DFT results

Formula  System  Method  Remark  Result
tetragonal-phase ZrO<sub>2</sub> with space group P42/nmc  film constrained in plane to the (011) net of the polar phase, biaxially strained by +2%, in its own energetically favored orientation  LDA  the same calculation in r2SCAN+rVV10 missed its lab check; the tetragonal cell is distorted, and is tetragonal only on average; linear only in small fields; functionals disagree widely; the atoms moved further after the cell was relaxed, which leaves some stress  orientationally averaged static dielectric constant, clamped cell 22.9; clamped out-of-plane static dielectric constant with the c axis lying in the film plane 34.0; smallest eigenvalue of the static ε<sub>r</sub> tensor at zero strain change 16.4; median principal value of the static relative permittivity tensor, constant strain 18.4; largest eigenvalue of the static dielectric tensor at fixed strain 34.0
Eu-doped monoclinic HfO<sub>2</sub> (P21/c) with Eu on 6.25% of cation sites and charge-compensating vacancies on 1.56% of O sites  stress-free, Hf<sub>30</sub>Eu<sub>2</sub>O<sub>63</sub> SQS supercell, one configuration  PBEsol  -  orientationally averaged static dielectric constant, clamped cell 18.1; smallest eigenvalue of the static ε<sub>r</sub> tensor at zero strain change 15.3; median principal value of the static relative permittivity tensor, constant strain 18.6; largest eigenvalue of the static dielectric tensor at fixed strain 20.5
t-phase ZrO<sub>2</sub> (space group P42/nmc) with 6.25 cation% Ge  lattice-matched to the polar phase's (001) plane under +2% biaxial strain, own minimum-energy orientation, cation disorder from a single Zr<sub>30</sub>Ge<sub>2</sub>O<sub>64</sub> SQS  LDA  the same calculation in r2SCAN+rVV10 missed its lab check; the tetragonal cell is distorted, and is tetragonal only on average  orientationally averaged static dielectric constant, clamped cell 23.6; clamped out-of-plane static dielectric constant with the c axis lying in the film plane 26.7; smallest eigenvalue of the static ε<sub>r</sub> tensor at zero strain change 18.9; median principal value of the static relative permittivity tensor, constant strain 25.2; largest eigenvalue of the static dielectric tensor at fixed strain 26.9
polar orthorhombic (Pca21) ZrO2 with Y on 6.25% of the cation sites and Nb on 6.25% of the cation sites  (001) film at 0% biaxial strain, one quasi-random Zr28Y2Nb2O64 cell  LDA  not checked against measurements  orientationally averaged static dielectric constant, clamped cell 25.4; low-frequency dielectric constant along the growth direction at constant strain 26.5; mean high-frequency relative permittivity 5.55; static dielectric tensor component ε<sub>11</sub> at fixed strain, with 1 along the long axis a 21.9; constant-strain static dielectric constant, b-axis component 27.8; static relative permittivity ε<sub>r</sub> along the polar c-axis at constant strain 26.5
polar orthorhombic (Pca21) ZrO2 with Al on 3.12% of the cation sites, Gd on 3.12% of the cation sites and compensating vacancies on 1.56% of the O sites  stress-free, one quasi-random Zr30AlGdO63 cell  PBEsol  -  orientationally averaged static dielectric constant, clamped cell 26.8; static dielectric tensor component ε<sub>11</sub> at fixed strain, with 1 along the long axis a 21.9; constant-strain static dielectric constant, b-axis component 28.8; static relative permittivity ε<sub>r</sub> along the polar c-axis at constant strain 29.7
tetragonal P42/nmc Hf<sub>0.5</sub>Zr<sub>0.5</sub>O<sub>2</sub> with Pb substituting 3.12% of the cation sites and charge-compensating vacancies on 1.56% of the O sites  stress-free, Zr<sub>16</sub>Hf<sub>15</sub>PbO<sub>63</sub> SQS supercell, one configuration  LDA  the same calculation in r2SCAN+rVV10 missed its lab check; the cell is held, and may deform if free; linear only in small fields; functionals disagree widely  orientationally averaged static dielectric constant, clamped cell 51.0; smallest eigenvalue of the static ε<sub>r</sub> tensor at zero strain change 21.0; median principal value of the static relative permittivity tensor, constant strain 62.8; largest eigenvalue of the static dielectric tensor at fixed strain 69.2
monoclinic P21/c HfO<sub>2</sub> doped with 12.5% C on the cation sites  stress-free, Hf<sub>28</sub>C<sub>4</sub>O<sub>64</sub> SQS supercell, one configuration  LDA  -  orientationally averaged static dielectric constant, clamped cell 15.9; smallest eigenvalue of the static ε<sub>r</sub> tensor at zero strain change 14.1; median principal value of the static relative permittivity tensor, constant strain 16.1; largest eigenvalue of the static dielectric tensor at fixed strain 17.6
monoclinic P21/c Hf<sub>0.5</sub>Zr<sub>0.5</sub>O<sub>2</sub> doped with 6.25% Sn on the cation sites  stress-free, Hf<sub>15</sub>Zr<sub>15</sub>Sn<sub>2</sub>O<sub>64</sub> SQS supercell, one configuration  PBEsol  -  orientationally averaged static dielectric constant, clamped cell 19.2; smallest eigenvalue of the static ε<sub>r</sub> tensor at zero strain change 15.8; median principal value of the static relative permittivity tensor, constant strain 19.9; largest eigenvalue of the static dielectric tensor at fixed strain 21.9
monoclinic (P21/c) HfO2 with Be on 6.25% of the cation sites and compensating vacancies on 3.12% of the O sites  stress-free, one quasi-random Hf30Be2O62 cell  r2SCAN  -  orientationally averaged static dielectric constant, clamped cell 16.3; smallest eigenvalue of the static ε<sub>r</sub> tensor at zero strain change 14.0; median principal value of the static relative permittivity tensor, constant strain 16.8; largest eigenvalue of the static dielectric tensor at fixed strain 18.1
cation–anion codoped Pca2₁ Hf<sub>0.5</sub>Zr<sub>0.5</sub>O<sub>2</sub> (V on 12.5% of cation sites, N on 6.25% of anion sites)  stress-free, Hf<sub>14</sub>Zr<sub>14</sub>V<sub>4</sub>O<sub>60</sub>N<sub>4</sub> SQS supercell, one configuration  PBEsol  -  orientationally averaged static dielectric constant, clamped cell 29.8; static dielectric tensor component ε<sub>11</sub> at fixed strain, with 1 along the long axis a 22.2; constant-strain static dielectric constant, b-axis component 33.9; static relative permittivity ε<sub>r</sub> along the polar c-axis at constant strain 33.4
Al-doped monoclinic Hf<sub>0.5</sub>Zr<sub>0.5</sub>O<sub>2</sub> (P21/c) with Al on 12.5% of cation sites and charge-compensating vacancies on 3.12% of O sites  lattice-matched to the polar phase's (111) plane under -2% biaxial strain, own minimum-energy orientation, cation disorder from a single Hf<sub>14</sub>Zr<sub>14</sub>Al<sub>4</sub>O<sub>62</sub> SQS  PBEsol  not checked against measurements; the monoclinic phase is strongly distorted  orientationally averaged static dielectric constant, clamped cell 21.5; clamped out-of-plane static permittivity, long axis ≈55° and twofold axis ≈55° from the film normal, normal within its acute angle 19.4; mean high-frequency relative permittivity 4.89; smallest eigenvalue of the static ε<sub>r</sub> tensor at zero strain change 16.2; median principal value of the static relative permittivity tensor, constant strain 21.8; largest eigenvalue of the static dielectric tensor at fixed strain 26.6
SrTiO<sub>3</sub> (perovskite, 4 f.u. cell, 1 La in place of Sr, 1 Al in place of Ti)  most stable arrangement found, (001)-oriented film, +1% in-plane biaxial strain, P1 symmetry, pseudocubic a ≤ b, monodomain, clamped-cell response at 0 K  r2SCAN+rVV10 with PBEsol's Born charges and ε∞  this method missed its lab check; for one orientation of the dopants; the cell is polar, so this may be a frozen ferroelectric's response; omits the quantum motion that keeps real SrTiO3 non-polar  directionally averaged static relative permittivity ε<sub>r</sub> 161; static k value in the film thickness direction 57.0; total (electronic + ionic) dielectric constant along a 200; static dielectric constant along b 225; static dielectric tensor component ε<sub>cc</sub> 57.0
P21/c-phase Hf<sub>0.5</sub>Zr<sub>0.5</sub>O<sub>2</sub> with 3.12% of cation sites Gd, 3.12% of cation sites Sc and 1.56% of O sites vacant to compensate charge  stress-free, Hf<sub>15</sub>Zr<sub>15</sub>GdScO<sub>63</sub> SQS supercell, one configuration  LDA  -  orientationally averaged static dielectric constant, clamped cell 18.2; smallest eigenvalue of the static ε<sub>r</sub> tensor at zero strain change 15.1; median principal value of the static relative permittivity tensor, constant strain 18.9; largest eigenvalue of the static dielectric tensor at fixed strain 20.6
tetragonal (P42/nmc) ZrO2 with Ca on 3.12% of the cation sites and compensating vacancies on 1.56% of the O sites  clamped to the polar phase's (111) plane at -2% biaxial strain, in its own lowest orientation, one quasi-random Zr31CaO63 cell  r2SCAN  the same calculation in r2SCAN+rVV10 missed its lab check; the tetragonal cell is distorted, and is tetragonal only on average; functionals disagree widely  orientationally averaged static dielectric constant, clamped cell 21.7; static permittivity normal to the film at fixed strain, with its fourfold axis at about 55° to the film's normal 17.7; smallest eigenvalue of the static ε<sub>r</sub> tensor at zero strain change 16.2; median principal value of the static relative permittivity tensor, constant strain 18.6; largest eigenvalue of the static dielectric tensor at fixed strain 30.4
tetragonal HfO<sub>2</sub> in P42/nmc with non-compensating O vacancies at 1.56% of the O sites  constrained to polar-phase (001) (ε<sub>biaxial</sub> = 0%), own most stable orientation, Hf<sub>32</sub>O<sub>63</sub> per cell  r2SCAN  the same calculation in r2SCAN+rVV10 missed its lab check; functionals disagree widely  orientationally averaged static dielectric constant, clamped cell 119.2; clamped out-of-plane static dielectric constant with the c axis lying in the film plane 176.0; smallest eigenvalue of the static ε<sub>r</sub> tensor at zero strain change 16.7; median principal value of the static relative permittivity tensor, constant strain 164.8; largest eigenvalue of the static dielectric tensor at fixed strain 176.0
Sr-doped monoclinic HfO<sub>2</sub> (P21/c) with Sr on 3.12% of cation sites and charge-compensating vacancies on 1.56% of O sites  lattice-matched to the polar phase's (111) plane under 0% biaxial strain, own minimum-energy orientation, cation disorder from a single Hf<sub>31</sub>SrO<sub>63</sub> SQS  LDA  not checked against measurements; the monoclinic phase is strongly distorted  orientationally averaged static dielectric constant, clamped cell 24.3; clamped out-of-plane static permittivity, long axis ≈55° and twofold axis ≈55° from the film normal, normal within its acute angle 20.5; mean high-frequency relative permittivity 4.91; smallest eigenvalue of the static ε<sub>r</sub> tensor at zero strain change 15.9; median principal value of the static relative permittivity tensor, constant strain 21.8; largest eigenvalue of the static dielectric tensor at fixed strain 35.2
HfO<sub>2</sub> (polar orthorhombic Pca2₁) doped with Sm on 12.5% of the cation sublattice and charge-balanced by vacancies on 3.12% of O sites  stress-free, Hf<sub>28</sub>Sm<sub>4</sub>O<sub>62</sub> SQS supercell, one configuration  r2SCAN  -  orientationally averaged static dielectric constant, clamped cell 22.7; static dielectric tensor component ε<sub>11</sub> at fixed strain, with 1 along the long axis a 19.9; constant-strain static dielectric constant, b-axis component 23.4; static relative permittivity ε<sub>r</sub> along the polar c-axis at constant strain 24.7
polar orthorhombic (Pca21) Hf0.5Zr0.5O2 with Ba on 6.25% of the cation sites and compensating vacancies on 3.12% of the O sites  (001) film at -2% biaxial strain, one quasi-random Hf15Zr15Ba2O62 cell  r2SCAN+rVV10  not checked against measurements  orientationally averaged static dielectric constant, clamped cell 22.0; low-frequency dielectric constant along the growth direction at constant strain 25.5; mean high-frequency relative permittivity 4.86; static dielectric tensor component ε<sub>11</sub> at fixed strain, with 1 along the long axis a 19.3; constant-strain static dielectric constant, b-axis component 21.2; static relative permittivity ε<sub>r</sub> along the polar c-axis at constant strain 25.5
tetragonal (P42/nmc) ZrO2 with uncompensated vacancies on 3.12% of the O sites  clamped to the polar phase's (111) plane at 0% biaxial strain, in its own lowest orientation, Zr32O62 cell  LDA  the same calculation in r2SCAN+rVV10 missed its lab check  orientationally averaged static dielectric constant, clamped cell 41.5; static permittivity normal to the film at fixed strain, with its fourfold axis at about 55° to the film's normal 42.1; smallest eigenvalue of the static ε<sub>r</sub> tensor at zero strain change 20.4; median principal value of the static relative permittivity tensor, constant strain 48.7; largest eigenvalue of the static dielectric tensor at fixed strain 55.4
ZrO<sub>2</sub> (polar orthorhombic Pca2₁) doped with Zn on 6.25% of the cation sublattice and charge-balanced by vacancies on 3.12% of O sites  stress-free, Zr<sub>30</sub>Zn<sub>2</sub>O<sub>62</sub> SQS supercell, one configuration  LDA  -  orientationally averaged static dielectric constant, clamped cell 27.1; static dielectric tensor component ε<sub>11</sub> at fixed strain, with 1 along the long axis a 21.3; constant-strain static dielectric constant, b-axis component 26.6; static relative permittivity ε<sub>r</sub> along the polar c-axis at constant strain 33.6
RP-structured Sr<sub>5</sub>Ti<sub>4</sub>O<sub>13</sub>  (001) film at +3% biaxial strain, space group Cmc21, the ideal Ruddlesden-Popper cell's axes a ≤ b, single domain at 0 K and fixed strain  LDA  the same calculation in r2SCAN+rVV10 missed its lab check; the cell is polar, so this may be a frozen ferroelectric's response  directionally averaged static relative permittivity ε<sub>r</sub> 47.4; static k value in the film thickness direction 29.2; total (electronic + ionic) dielectric constant along a 56.5; static dielectric constant along b 56.5; static dielectric tensor component ε<sub>cc</sub> 29.2
Y/Nb co-substituted HfO<sub>2</sub> (monoclinic, P21/c) with cation fractions of 12.5% and 12.5%, respectively  stress-free, Hf<sub>24</sub>Y<sub>4</sub>Nb<sub>4</sub>O<sub>64</sub> SQS supercell, one configuration  LDA  -  orientationally averaged static dielectric constant, clamped cell 19.1; smallest eigenvalue of the static ε<sub>r</sub> tensor at zero strain change 15.3; median principal value of the static relative permittivity tensor, constant strain 19.9; largest eigenvalue of the static dielectric tensor at fixed strain 22.1
HfO<sub>2</sub> (polar orthorhombic Pca2₁) doped with Mg on 3.12% of the cation sublattice and charge-balanced by vacancies on 1.56% of O sites  (111) epitaxial film, -1% biaxial strain, alloy modeled by one Hf<sub>31</sub>MgO<sub>63</sub> SQS  LDA  not checked against measurements  orientationally averaged static dielectric constant, clamped cell 20.4; low-frequency dielectric constant along the growth direction at constant strain 21.3; mean high-frequency relative permittivity 5.08; static dielectric tensor component ε<sub>11</sub> at fixed strain, with 1 along the long axis a 18.3; constant-strain static dielectric constant, b-axis component 22.0; static relative permittivity ε<sub>r</sub> along the polar c-axis at constant strain 20.9
anatase-structured TiO<sub>2</sub>–GeO<sub>2</sub> ordered as a (001) superlattice  2 and 2 cation planes in turn, stress-free, space group P21/m, the ideal anatase cell's axes a ≤ b, single domain at 0 K and fixed strain  LDA  the same calculation in r2SCAN+rVV10 missed its lab check  directionally averaged static relative permittivity ε<sub>r</sub> 18.0; static dielectric constant perpendicular to the layers 12.7; total (electronic + ionic) dielectric constant along a 18.4; static dielectric constant along b 23.0; static dielectric tensor component ε<sub>cc</sub> 12.7
rutile phase of TiO<sub>2</sub>  (101) film at 0% biaxial strain, space group P42/mnm, the ideal rutile cell's axes, single domain at 0 K and fixed strain  LDA  the same calculation in r2SCAN+rVV10 missed its lab check; functionals disagree over twofold along one direction; undoped rutile TiO2 comes out much too soft  directionally averaged static relative permittivity ε<sub>r</sub> 242; static k value in the film thickness direction 294; total (electronic + ionic) dielectric constant along a 195; static dielectric constant along b 196; static dielectric tensor component ε<sub>cc</sub> 336
perovskite KTaO3  (001) film at +1% biaxial strain, space group Amm2, pseudocubic axes a ≤ b, single domain at 0 K and fixed strain  r2SCAN+rVV10 with PBEsol's Born charges and ε∞  this method missed its lab check; the cell is polar, so this may be a frozen ferroelectric's response; the soft mode is very sensitive to the pseudopotentials  directionally averaged static relative permittivity ε<sub>r</sub> 110; static k value in the film thickness direction 87.5; total (electronic + ionic) dielectric constant along a 121; static dielectric constant along b 122; static dielectric tensor component ε<sub>cc</sub> 87.5
Pca2₁ HfO<sub>2</sub>  (011) layer biaxially strained by -1%  r2SCAN+rVV10  not checked against measurements  orientationally averaged static dielectric constant, clamped cell 20.3; low-frequency dielectric constant along the growth direction at constant strain 21.8; mean high-frequency relative permittivity 4.74; static dielectric tensor component ε<sub>11</sub> at fixed strain, with 1 along the long axis a 18.0; constant-strain static dielectric constant, b-axis component 22.3; static relative permittivity ε<sub>r</sub> along the polar c-axis at constant strain 20.6
t-phase ZrO<sub>2</sub> (P42/nmc) doped with 12.5% Ga (cation-site basis) and 6.25% F (anion-site basis)  stress-free, Zr<sub>28</sub>Ga<sub>4</sub>O<sub>60</sub>F<sub>4</sub> SQS supercell, one configuration  r2SCAN+rVV10  this method missed its lab check; the tetragonal cell is distorted, and is tetragonal only on average  orientationally averaged static dielectric constant, clamped cell 33.2; smallest eigenvalue of the static ε<sub>r</sub> tensor at zero strain change 18.4; median principal value of the static relative permittivity tensor, constant strain 40.1; largest eigenvalue of the static dielectric tensor at fixed strain 41.3
tetragonal P42/nmc ZrO<sub>2</sub> with Lu substituting 6.25% of the cation sites and charge-compensating vacancies on 1.56% of the O sites  lattice-matched to the polar phase's (001) plane under 0% biaxial strain, own minimum-energy orientation, cation disorder from a single Zr<sub>30</sub>Lu<sub>2</sub>O<sub>63</sub> SQS  LDA  the same calculation in r2SCAN+rVV10 missed its lab check  orientationally averaged static dielectric constant, clamped cell 40.7; clamped out-of-plane static dielectric constant with the c axis lying in the film plane 50.5; smallest eigenvalue of the static ε<sub>r</sub> tensor at zero strain change 21.4; median principal value of the static relative permittivity tensor, constant strain 47.3; largest eigenvalue of the static dielectric tensor at fixed strain 53.5
ZrO<sub>2</sub> (polar orthorhombic Pca2₁) doped with Sr on 3.12% of the cation sublattice and charge-balanced by vacancies on 1.56% of O sites  (111) epitaxial film, +3% biaxial strain, alloy modeled by one Zr<sub>31</sub>SrO<sub>63</sub> SQS  LDA  not checked against measurements  orientationally averaged static dielectric constant, clamped cell 34.1; low-frequency dielectric constant along the growth direction at constant strain 37.1; mean high-frequency relative permittivity 5.41; static dielectric tensor component ε<sub>11</sub> at fixed strain, with 1 along the long axis a 23.7; constant-strain static dielectric constant, b-axis component 33.4; static relative permittivity ε<sub>r</sub> along the polar c-axis at constant strain 45.3
aluminum-doped TiO<sub>2</sub> anatase (2 Al in place of titanium and 1 vacant oxygen site in 16 formula units)  one SQS supercell relaxed to zero stress, P1 symmetry, parent anatase axes, a ≤ b, clamped single-domain response at 0 K  PBEsol  the same calculation in r2SCAN+rVV10 missed its lab check  directionally averaged static relative permittivity ε<sub>r</sub> 37.1; total (electronic + ionic) dielectric constant along a 41.7; static dielectric constant along b 45.9; static dielectric tensor component ε<sub>cc</sub> 23.8
Y/Mo co-substituted ZrO<sub>2</sub> (monoclinic, P21/c) with cation fractions of 12.5% and 6.25%, respectively  stress-free, Zr<sub>26</sub>Y<sub>4</sub>Mo<sub>2</sub>O<sub>64</sub> SQS supercell, one configuration  LDA  -  orientationally averaged static dielectric constant, clamped cell 20.8; smallest eigenvalue of the static ε<sub>r</sub> tensor at zero strain change 16.7; median principal value of the static relative permittivity tensor, constant strain 21.8; largest eigenvalue of the static dielectric tensor at fixed strain 23.9